DFT results

Within RPBE//r2SCAN+rVV10, the reaction Cd* + F* + CH3COOH(g) → Cd(CH3COO)* + HF(g) at a top Cd atom (originally bonded to 7 F) on CdF2(111) (1.50 nm² cell) (remark: not checked against measurements) is found to have a reaction energy of the ligand uptake step of 0.21 eV. Within r2SCAN+rVV10, a ferroelectric orthorhombic (Pca2_1) ZrO2 (001) film sandwiched between short-circuited SrO-terminated SrVO3(001) electrodes (8 cation planes thick, cubic perovskite SrVO3 strained to fit the film, abrupt single-domain model, polarization counted from cubic fluorite, planes counted from the interface that the polarization points away from) (remark: not checked against measurements; the electrode is strained by up to 6.3%) is found to have a PDOS of cation plane 1 at the Fermi level of 0.0015 per eV per cation, a PDOS of cation plane 2 at the Fermi level of 5.4e-05 per eV per cation, a PDOS of cation plane 3 at the Fermi level of 3.3e-06 per eV per cation, a PDOS of cation plane 4 at the Fermi level of 5e-07 per eV per cation, a PDOS of cation plane 5 at the Fermi level of 3.3e-06 per eV per cation and a PDOS of cation plane 6 at the Fermi level of 4.5e-05 per eV per cation. Within r2SCAN+rVV10, SrTiO3 crystallized in a perovskite lattice (coherent (001) epilayer on SrVO3 substrate, SG I4cm) (remark: not checked against measurements) is found to have a mean bond distance around Sr of 2.700 Å, a min. Sr bond length of 2.557 Å, an ECoN(Sr) of 11.0, a maximum strontium offset with respect to its site in the ideal structure of 0.07 Å, a mean bond distance around Ti of 1.932 Å and a min. Ti bond length of 1.879 Å. The reaction C3H9OSi* + H* → C3H10OSi at a full inhibitor layer of (diethylamino)trimethylsilane (bound by SiMe3(NEt2) + H* → SiC3H9* + C4H11N; 2.7 per nm²) on a-Al2O3 with a surface OH coverage of 7.2 per nm² (slab cell with a surface area of 1.11 nm²) was studied in HSE06-D3(BJ)//r2SCAN+rVV10 (remark: r2SCAN+rVV10 missed its lab check on layers' densities and losses; one patch of a glass that a learned potential made; the slab has a lower form), where its kinetic barrier equals 0.49 eV, its E_rxn, adsorbed final state equals 0.35 eV, its ΔE_rxn (separated products) equals 1.53 eV and its desorption energy of the gaseous by-product equals 1.18 eV. Within r2SCAN+rVV10 with HSE06 band edges, interstitial tungsten (W_i) in 3R-MoS2 (R3m) (dopant-favourable growth limit, μ_W − μ_W(elemental) = 0 eV) (remark: a lower state may be missing; not checked against measurements) is found to have a formation energy at the VBM for charge state +2 of 2.62 eV, a formation energy at the VBM for charge state +1 of 3.19 eV, a formation energy at the VBM for charge state 0 of 4.18 eV and a formation energy ΔEf with the Fermi level at the center of the bandgap of 3.90 eV. Al on Si's site at the Lomer edge dislocation in Si (Fd-3m) (Burgers vector 1/2⟨110⟩, line along ⟨110⟩, glide plane (001), core structure: 5/7 ring, one defect per 15.4 Å of line) was studied in HSE06 on r2SCAN geometries (remark: not checked against measurements; the crystal between the cell's cores is strongly sheared), where its stable q (core site, EF − EV = Eg/2) equals -1 e and its equilibrium charge state q in the bulk for EF = E_VBM + Eg/2 equals -1 e. Nickel diffusing by the vacancy mechanism in Mo2C (Pbcn) (on the Mo site, paired with a V_Mo, axes a < c < b) was studied in PBEsol on r2SCAN geometries (remark: not checked against measurements), where its solute–vacancy binding enthalpy at 0 K (positive when the pair is bound) equals 0.39 eV. the dissociation of MoN(CO)* into MoN* and CO* on Mo/N-terminated β-Mo2N(001) was studied in r2SCAN+rVV10//rev-vdW-DF2 (remark: the same calculation in rev-vdW-DF2 missed its lab check; the saddle is mainly another motion than the bond's breaking), where its activation barrier relative to the adsorbed reactant equals 0.28 eV.